Simulation summary

ordered In$_{0.25}$Ga$_{0.25}$Al$_{0.5}$P (P3m1), (11-20) face, 5.9 Å thin film / PBEsol / electron affinity: 4.55 eV
ordered Sn$_{0.5}$Si$_{0.5}$O$_2$ (Cmmm), (010) face, 6.5 Å thin film / HSE06@PBE / electron affinity: 5.69 eV